## TaMo<sub>2</sub>O<sub>6</sub> (P4<sub>2</sub>nm, no. 102)
r²SCAN+U results
energy offset ΔE to the next same-spin valence band: 0.57 eV

## Cm<sub>2</sub>O<sub>3</sub> (P-3m1, no. 164)
r2SCAN results
energy offset ΔE to the next same-spin valence band: 0.00 eV

## Li<sub>5</sub>Ni<sub>4</sub>AlO<sub>10</sub> (P1, no. 1)
r²SCAN+U results
energy offset ΔE to the next same-spin valence band: 0.07 eV

## TiTaVO<sub>6</sub> (P4<sub>2</sub>nm, no. 102)
r²SCAN+U results
energy offset ΔE to the next same-spin valence band: 0.00 eV

## SrMgVF<sub>6</sub> (P-31c, no. 163)
r²SCAN+U results
energy offset ΔE to the next same-spin valence band: 0.00 eV

## Ge<sub>2</sub>VF<sub>8</sub> (P-1, no. 2)
r²SCAN+U+rVV10 results
energy offset ΔE to the next same-spin valence band: 0.16 eV

## Cs2RhOCl5 (Cmcm)
r²SCAN+rVV10 results
energy offset ΔE to the next same-spin valence band: 0.00 eV

## Ce<sub>2</sub>W<sub>3</sub>O<sub>12</sub> (C2/c, no. 15)
r²SCAN+U results
energy offset ΔE to the next same-spin valence band: 0.00 eV
energy separation between the spin-up and spin-down valence-band maxima: 2.75 eV

## MnScInSe3 (Cmcm)
r²SCAN+rVV10 results
energy offset ΔE to the next same-spin valence band: 0.23 eV

## Na<sub>2</sub>Cd<sub>2</sub>OsO<sub>6</sub> (C2/m, no. 12)
r2SCAN results
energy offset ΔE to the next same-spin valence band: 0.03 eV

## Gd<sub>2</sub>Ag<sub>2</sub>TeSe<sub>3</sub> (Cm, no. 8)
r²SCAN+rVV10 results
energy offset ΔE to the next same-spin valence band: 0.40 eV

## Rb2(AsF6)F2 (C2/m)
r2SCAN results
energy offset ΔE to the next same-spin valence band: 0.23 eV
energy separation between the spin-up and spin-down valence-band maxima: 0.48 eV

## MnSn<sub>3</sub>Br<sub>8</sub> (R-3m, no. 166)
r²SCAN+U+rVV10 results
energy offset ΔE to the next same-spin valence band: 0.00 eV

## Tutton's salt Rb<sub>2</sub>Fe(SO<sub>4</sub>)<sub>2</sub>·6H<sub>2</sub>O
r²SCAN+U results
energy offset ΔE to the next same-spin valence band: 0.00 eV
energy separation between the spin-up and spin-down valence-band maxima: 1.41 eV

## BaSrCoO<sub>4</sub> (P2<sub>1</sub>/m, no. 11)
r²SCAN+U results
energy offset ΔE to the next same-spin valence band: 0.00 eV

## Tl<sub>2</sub>YUS<sub>4</sub> (P2/m, no. 10)
r²SCAN+rVV10 results
energy offset ΔE to the next same-spin valence band: 0.34 eV

## CoS (P4/m, no. 83)
r2SCAN results
energy offset ΔE to the next same-spin valence band: 0.00 eV

## Ba<sub>2</sub>Bi<sub>2</sub>CuMgF<sub>14</sub> (C2/c, no. 15)
r2SCAN results
energy offset ΔE to the next same-spin valence band: 0.00 eV
energy separation between the spin-up and spin-down valence-band maxima: 0.60 eV

## ZnMnGe<sub>2</sub>O<sub>6</sub> (C2/c, no. 15)
r²SCAN+U results
energy offset ΔE to the next same-spin valence band: 0.12 eV

## BaNdCuO<sub>2</sub>(BO<sub>3</sub>) (P4bm, no. 100)
r2SCAN results
energy offset ΔE to the next same-spin valence band: 0.89 eV

## LiAgPdF<sub>5</sub> (C2/c, no. 15)
r2SCAN results
energy offset ΔE to the next same-spin valence band: 0.36 eV

## Na<sub>6</sub>NiBr<sub>6</sub>Cl<sub>2</sub> (Fm-3m, no. 225)
r²SCAN+U+rVV10 results
energy offset ΔE to the next same-spin valence band: 0.06 eV

## Lu<sub>2</sub>MgCrO<sub>6</sub> (P-1, no. 2)
r²SCAN+U results
energy offset ΔE to the next same-spin valence band: 0.09 eV

## CeCoPa<sub>2</sub>O<sub>8</sub> (P2/m, no. 10)
r²SCAN+U results
energy offset ΔE to the next same-spin valence band: 0.08 eV